CaAg<sub>2</sub>GeSe<sub>4</sub> [I222] by r²SCAN+rVV10 => net magnetization 0.00 μB/atom
ScAlCO [P6<sub>3</sub>mc] by strained cells' stresses (r²SCAN) => P-wave modulus M as provided to AMSET 356 GPa
rutile TaO<sub>2</sub> by DFT-r2SCAN => shear modulus 115 GPa, modulus of elasticity in tension 302 GPa
Ag<sub>2</sub>SnSeS<sub>2</sub> [Cmc2<sub>1</sub>] by HSE06, on the structure from r²SCAN => HSE06 electronic dielectric constant 6.90
gamma-Ca<sub>2</sub>SiO<sub>4</sub> [Pnma] by r²SCAN+U (remark: without LO-TO splitting) => maximum zone-center phonon frequency (no LO-TO splitting) 935 1/cm
Y<sub>2</sub>AuGa<sub>3</sub> [P3m1] by DFT-PBEsol => bulk modulus B 88 GPa
MnSb2O6 [P-31m] by r²SCAN+U (remark: without scattering by spins) => r2SCAN+U phonon thermal conductivity in the a direction at 300 K from Boltzmann transport theory 12.56 W/m-K, b-axis κ<sub>L</sub> at 300 K from the phonon BTE with r2SCAN+U 12.56 W/m-K, c-axis lattice thermal conductivity at 300 K from the Boltzmann transport equation with r2SCAN+U 6.05 W/m-K, lattice thermal conductivity along the most conductive direction at 300 K (BTE, r2SCAN+U) 12.56 W/m-K, r2SCAN+U BTE mean phonon thermal conductivity at 300 K neglecting phonon-isotope scattering 10.44 W/m-K
SrAl<sub>4</sub>O<sub>7</sub> [C2/c] by DFT-r2SCAN => formation energy from the elements -3.32 eV/atom
Hf<sub>3</sub>Ga<sub>3</sub>C [Fd-3m] by DFT-r2SCAN => net magnetization 0.00 μB/atom
Ca<sub>4</sub>MnO<sub>5</sub> [C2/m] by r²SCAN+U, with PBEsol+U's ε∞ => top of the phonon spectrum at Γ with the LO–TO correction applied 556 1/cm, Pekar factor 1/ε<sub>∞</sub> − 1/ε_0 0.194
YInSe<sub>3</sub> [R3m] by ensemble Monte Carlo (on r²SCAN's valleys corrected by HSE06) => relative decrease in electron velocity between the peak-velocity field and twice that field 27 %, electron v<sub>d</sub>,max 1.21 10⁷ cm/s, field required for 90% of maximum electron velocity 39 kV/cm, longitudinal electron mobility (∥ E, Monte Carlo) 350 cm² V⁻¹ s⁻¹, field E<sub>p</sub> at the maximum of the electron velocity-field characteristic 55 kV/cm, average energy per electron in an electric field of 100 kV/cm 0.535 eV
Ba<sub>2</sub>V<sub>3</sub>O<sub>9</sub> [P2<sub>1</sub>] by r²SCAN+U => energy released on reaction with ice 0.39 eV per molecule